CsRbTe [P4/nmm], (001) plane strained biaxially by -1.5%
functional: DFT-PBEsol
strain energy: 1.609 meV per atom
⟨σ$_{∥}$⟩ (tension positive): -0.316 GPa

AuH$_{2}$Li [R$\bar{3}$m], ε = +3% along [0001], all other strain components zero
functional: optB88-vdW
strain energy: 3.030 meV per atom
tension-positive uniaxial stress: 2.831 GPa